DFT results

r2SCAN-D4//PBE0-D3(BJ) predicts that the gas-phase reaction GaF → Ga + F (remark: not checked against measurements) has a bond dissociation enthalpy at 298 K of 581.1 kJ/mol.
ωB97M-V//ωB97X-D3(BJ) predicts that the gas-phase dissociation Ta(NtBu)Cl3⁻ → Ta(NtBu)Cl2 + Cl⁻ (remark: not checked against measurements) has a dissociation energy at 0 K of 2.56 eV.
r2SCAN predicts that the complex formed by Nb incorporated on the W sublattice and N incorporated on the Se sublattice (NbW–NSe) in 2H-tungsten(IV) selenide (2H polytype, at the measured lattice, charge 0, Cs symmetry, local vibrational mode: the 2nd highest of 3, mainly a stretch of Nb-N) has a harmonic wavenumber of 587 cm-1 and a harmonic wavenumber (¹⁵N in place of ¹⁴N at the defect's N) of 569 cm-1.
r2SCAN ΔSCF predicts that an O atom (neighbours Ga at 1.83 Å (which has 4 O), Ga at 1.87 Å (4 O), Zn at 2.02 Å (4 O); 2.53 Å from the defect) at an O vacancy holding one H (charge -1; as H on metal; the missing O was bonded to 2 In and 1 Zn; nearest metals In at 2.1 Å, In at 2.1 Å, Zn at 2.2 Å, Zn at 2.7 Å and Zn at 3.6 Å) in underdense amorphous InGaZnO$_4$ of density 4.75 g/cm³ (remark: not checked against measurements; a learned potential made the glass; metals trap two of the electrons, and in HSE06 such forms are almost never as stable as charge +1; without the cell's charged background, about 0.2 eV higher per unit of positive charge) has a core-level O 1s binding-energy shift (relative to its element's mean in the defect-free film) of -0.08 eV.
ωB97M-V//ωB97X-D3(BJ) predicts that gaseous CoO (name: cobalt monoxide) (remark: not checked against measurements) has a vertical ionization energy of 8.70 eV, an adiabatic ionization energy of 8.70 eV and a vertical electron affinity of 1.47 eV.
r2SCAN gives a free-standing 1.14 nm thick (100) film of Rh (space group Fm-3m) (6 atomic layers, with 6.9 N atoms/nm² adsorbed in an ordered layer on the top face, 300 K, current along [011], by projection on atomic spheres) a share of the ballistic conductance (on the adsorbed N) of 1.2 %, a share of the ballistic conductance (layer 1 from the top) of 13.3 %, a share of the ballistic conductance (layer 2 from the top) of 18.7 %, a share of the ballistic conductance (layer 3 from the top) of 16.8 %, a share of the ballistic conductance (layer 4 from the top) of 13.9 % and a share of the ballistic conductance (layer 5 from the top) of 17.4 %.
DD-r2SCAN predicts that an interstitial H atom (H$_{i}$) in hafnium zirconate (HfZrO$_4$) (space group Pc) (net spin 1 μB at charge 0 and 0 μB at charge -1) (remark: one charge is never the lowest (negative U); a lower electronic state was found; such values missed their lab check) has a relaxation energy (charge 0, from the geometry of charge -1) of 2.08 eV and a relaxation energy (charge -1, from the geometry of charge 0) of 3.41 eV.
transition-state theory on rev-vdW-DF2//r2SCAN+rVV10 gives the etch step *WBr2 + *Br → WBr3(g) (the W is an adatom, and takes Br from the terrace) on W(110) with 3.5×10¹⁴ Br/cm² on its terrace (1.13 nm² cell) (remark: not checked against measurements; the products lie above the transition state) a log10 of the rate constant of crossing the barrier in s⁻¹ (25 °C) of -5.6, a log10 of the rate constant of crossing the barrier in s⁻¹ (250 °C) of 2.3 and a log10 of the rate constant of crossing the barrier in s⁻¹ (600 °C) of 6.4.
transition-state theory on HSE06-D3(BJ)//r2SCAN+rVV10 predicts that the reaction O-H* + Hf(OtBu)4 → O-Hf(OtBu)3* + tBuOH (Hf(OtBu)4 = tetrakis(tert-butoxo)hafnium) at a full inhibitor layer of (dimethylamino)trimethylsilane (bound by SiMe3(NMe2) + H* → SiC3H9* + C2H7N; 2.5 per nm²), less one molecule per cell, on a-HfO$_2$ slab with 6.7 surface OH per nm² (1.19 nm² cell, gas at 10 Pa) (remark: not checked against measurements; crowded by its periodic images; one patch of a glass that a learned potential made; with estimated vibrations) has a Arrhenius activation energy of the reaction from the adsorbed state (250 °C) of 1.54 eV and a log10 of the rate constant of the reaction from the adsorbed state in s⁻¹ (250 °C) of -4.9.
scalar-relativistic r2SCAN predicts that an isolated neutral N–Rh atom pair (lowest electronic state found, relative to the separate atoms) (remark: not checked against measurements) has an interaction energy (0.15 Å apart) of 10327.8 eV, an interaction energy (0.2 Å apart) of 6065.8 eV, an interaction energy (0.25 Å apart) of 3803.6 eV, an interaction energy (0.3 Å apart) of 2482.2 eV, an interaction energy (0.35 Å apart) of 1685.3 eV and an interaction energy (0.4 Å apart) of 1188.2 eV.
r2SCAN+rVV10//rev-vdW-DF2 predicts that CH$_3$OH* → CH$_3$O* + H* on EtCp-precovered Ru(0001) (1.9 EtCp/nm²) (1.59 nm² cell) (remark: the same calculation in rev-vdW-DF2 missed its lab check on clean surfaces' barriers; any barrier to entering the layer is left out) has an energy of the transition state relative to the gas-phase reactant of -0.07 eV.
HISS gives Au on Si's site next to C on Si's site in diamond cubic Si (space group Fd-3m) (net spin 0 μB at charge +1 and 1 μB at charge 0) a mass-weighted displacement ΔQ between the charge states (+1/0) of 1.54 amu^½ Å and a largest displacement of an atom between the charge states (+1/0) of 0.09 Å.
HSE06 on r2SCAN+rVV10 geometries gives Mg/Hf co-substituted wurtzite Al$_{0.67}$Sc$_{0.33}$N with cation-site fractions of 8.33% Mg and 8.33% Hf (stress-free, one quasi-random Al24Sc16Hf4Mg4N48 cell) (remark: this method missed its lab check) a calculated band gap (counting any defect levels) of 3.52 eV.
r2SCAN+rVV10 predicts that one V atom on free-standing monolayer 1T-PtSe2 with one Se vacancy in the upper face (remark: this method missed its lab check) has an energy relative to the free atom (at the transition state for passing through) of -2.55 eV, an energy relative to bulk V (at the transition state for passing through) of 2.36 eV and an energy relative to an adatom on the pristine sheet (at the transition state for passing through) of 0.39 eV.
HSE06 on r2SCAN geometries gives an O atom (bonded to 4 In; 3.22 Å from the defect) at interstitial H (charge -1; as H on metal; nearest metals In at 1.8 Å, In at 2.0 Å, In at 2.8 Å, In at 3.2 Å and In at 3.3 Å) in In$_2$O$_3$ (amorphous) (remark: such values missed their lab check; a learned potential made the glass; usually not the lowest form at this charge) a quadrupole coupling C_Q of ¹⁷O of 1.90 MHz.
HSE06 + transition-state theory with a kT/h prefactor predicts that regular Si-Si bond near the SiO$_2$/Si(001) interface (0.2 Å into the amorphous SiO2 from interface 2, total charge 0, reaction: Si-Si + H2O → Si-OH + H-Si) (remark: one path at one site in one model; the bonds that change differ from those named; an end point may not be fully relaxed; not checked against measurements) has a log10 of the zero-point-corrected forward rate per second (at 125 °C) of -14.8, a log10 of the zero-point-corrected forward rate per second (at 400 °C) of -3.3, a log10 of the zero-point-corrected reverse rate per second (at 125 °C) of -10.3 and a log10 of the zero-point-corrected reverse rate per second (at 400 °C) of -0.6.
HSE06 on r2SCAN+rVV10 geometries gives Y-doped antipolar o-ZrO$_2$ (Pbca), Y on 6.25% of cation sites, 1.56% compensating and 1.56% uncompensated V_O as fractions of O sites (stress-free, one quasi-random Zr30Y2O62 cell) (remark: not checked against measurements) a highest filled level relative to the polar Pca21 phase's (aligned at the anions) of -0.07 eV and a lowest empty level relative to the polar Pca21 phase's (aligned at the anions) of -0.09 eV.
PBEsol predicts that monoclinic (P21/c) Hf0.5Zr0.5O2 with Y on 6.25% of the cation sites and compensating vacancies on 1.56% of the O sites (clamped to the polar phase's (111) plane at 0% biaxial strain, in its own lowest orientation, one quasi-random Hf15Zr15Y2O63 cell) (remark: not checked against measurements; the monoclinic phase is strongly distorted) has an energy relative to the polar Pca21 film of 34.6 meV per formula unit.
DD-RSH-CAM gives Co incorporated on the Ga sublattice (CoGa) in gallium mononitride (GaN) (remark: less sure for a partly filled d or f shell; this method missed its lab check) a transition level above valence band (0/-1) of 1.74 eV and a transition level below conduction band (0/-1) of 1.89 eV.
harmonic transition-state theory on r2SCAN+rVV10//rev-vdW-DF2 predicts that the reaction (Cp)* → cyclo[CCHCHCHCH]* + H* on Al/Ni-terminated NiAl(110) precovered with 12.8 Al per nm² (0.94 nm² cell) (remark: the same calculation in rev-vdW-DF2 missed its lab check on clean surfaces' barriers; the surface itself rearranges) has a log10 of the forward rate constant in s⁻¹ (200 °C) of -3.5, a log10 of the forward rate constant in s⁻¹ (300 °C) of -0.7 and a log10 of the forward rate constant in s⁻¹ (400 °C) of 1.3.
r2SCAN predicts that the Σ21 [-111] symmetric tilt grain boundary with a (541) boundary plane in fcc gold (remark: not checked against measurements) has a work of cleaving the perfect crystal on the boundary's planes of 2.13 J/m².
r2SCAN-D4//ωB97X-D3(BJ) predicts that the gas-phase dissociative electron attachment e⁻ + Si2H5(NiPr2) → SiH3SiH2N(CH(CH3)2)CHCH3⁻ (rearranged) + CH3 (parent molecule: (diisopropylamino)disilane) (remark: not checked against measurements) has a thermochemical threshold energy at 0 K of 1.94 eV.
HSE06 ΔSCF on r2SCAN+rVV10 geometries gives an O atom (in a molecule with no bond to the surface; bonded to H and S; donating an H bond to O) of intact adsorbed MeSO3H on α-cristobalite SiO2(101) with 4.9 single silanols per nm² (coverage 0.61 per nm²) (remark: its lab check passed, but had no case like this) a core-level O 1s binding energy (from the vacuum level of the adsorbate-free surface, calibrated to one measured line) of 539.21 eV and a core-level O 1s binding-energy shift (relative to the substrate's own line) of 1.26 eV.
ωB97M-V//PBE0-D3(BJ) gives the gas-phase reaction RuCpEt(CO)2 + NH3 → RuEt(NH2)(CO)2 + CpH (remark: not checked against measurements) a reaction enthalpy at 298 K of 215.5 kJ/mol, a Gibbs energy of reaction at 298 K and 1 bar of 205 kJ/mol, a Gibbs energy of reaction at 500 K and 1 bar of 198 kJ/mol and a Gibbs energy of reaction at 700 K and 1 bar of 190 kJ/mol.